DFT results

| crystal | symmetry | system | functional | remark | result |
|---|---|---|---|---|---|
| trigonal In5Ga3Se7S | P3m1, #156 | - | optB88-vdW | - | harmonic average of the effective mass of holes over crystal directions 0.298 m₀ |
| MoH3F3 | R3m | at 12 GPa | rev-vdW-DF2 | - | harmonic average of the effective mass of holes over crystal directions 1.472 m₀ |
| trigonal RbMgIrCl6 | P312, #149 | - | optB88-vdW | doubtful | harmonic average of the effective mass of holes over crystal directions 3.304 m₀ |
| CoI3 | C2/m | +1.6% uniaxial strain along [010] | GLLB-SC | doubtful | harmonic average of the effective mass of holes over crystal directions 0.801 m₀ |
| trigonal Pb5CdS3Te3 | P3m1, #156 | - | r²SCAN+rVV10 | - | harmonic average of the effective mass of holes over crystal directions 0.321 m₀; median optical transition energy E_med 2.656 eV |
| monoclinic InGa3Al4As8 | C2, #5 | - | revTPSS | - | harmonic average of the effective mass of holes over crystal directions 0.176 m₀ |
| trigonal S | P3221, #154 | at 1.5 GPa | PBEsol+D3(BJ) | - | harmonic average of the effective mass of holes over crystal directions 1.435 m₀ |
| triclinic C5H12Cl2N4OZn | P-1, #2 | - | mTASK | doubtful | harmonic average of the effective mass of holes over crystal directions 5.401 m₀ |
| triclinic C6H5IN2 | P-1, #2 | - | DFT-LDA | doubtful | harmonic average of the effective mass of holes over crystal directions 2.791 m₀ |
| tetragonal NaTaF6 | P42/mcm, #132 | under +6.75% shear between [001] and [110] | r²SCAN | - | harmonic average of the effective mass of holes over crystal directions 4.638 m₀; E_strain 0.670 meV per atom; shear stress component 0.310 GPa |
| rhombohedral Ca2AuO2Cl | R-3m, #166 | ε_biax = +1% in the (0001) plane | r²SCAN | doubtful | harmonic average of the effective mass of holes over crystal directions 7.295 m₀ |
| orthorhombic CsRbLi2Br4 | Imm2, #44 | under +3.6% shear between [100] and [010] | r²SCAN | doubtful | harmonic average of the effective mass of holes over crystal directions 1.321 m₀ |